Simulation summary

With r2SCAN, we obtain for TiWC2 [P63/mmc] a K_0 of 330 GPa. Calculations on ordered Zr0.5Ti0.5Mn2 [F-43m] with PBEsol yield a K_0 of 209 GPa. Calculations on InGeSb [Pnma] with r²SCAN+rVV10 yield a K_0 of 50 GPa. Calculations on Ti3Mn5Al [P63/mcm] with PBEsol yield a K_0 of 209 GPa. Calculations on CrCo7Ga16 [P4/mmm] with r2SCAN yield a K_0 of 117 GPa. With r²SCAN+U+rVV10, we obtain for KV2I6 [C2/m] a K_0 of 17 GPa. Calculations on Cd3Fe5Ga4S16 [P1] with r2SCAN yield a K_0 of 41 GPa. Calculations on WMoS8 [Pc] with r²SCAN+D4 yield a K_0 of 27 GPa. With PBEsol, we obtain for NiPd4Se [Cmmm] a K_0 of 163 GPa. Calculations on CuZr2N3 [R-3m] with r2SCAN yield a K_0 of 201 GPa. Calculations on Zn3Si5P6 [R3] with LAK yield a K_0 of 91 GPa. Calculations on GaO [Pnnm] with r²SCAN+rVV10 yield a K_0 of 38 GPa.